First-principles data

| Formula | Space group | Case | Theory | Volume [A^3/atom] |
|---|---|---|---|---|
| ordered Ba0.5Ca0.5F2 | R-3m | biaxially strained by +0.75% in the (11-20) plane | PBE | 17.6 |
| NaBiTi2O6 | I-42m | - | PBEsol | 11.3 |
| In2Al5 | C2/m | - | PBEsol | 19.4 |
| MgZnO2 | R-3m | -3% biaxial strain in the (0001) plane | PBEsol | 9.1 |
| ZrTiNbN3 | Imm2 | - | PBEsol | 10.6 |
| GaAl | R-3m | - | PBEsol | 17.0 |
| ordered Sn0.5Ge0.5O2 | Cmmm | - | PBE | 11.5 |
| IrAl3 | Pm-3m | - | PBEsol | 14.2 |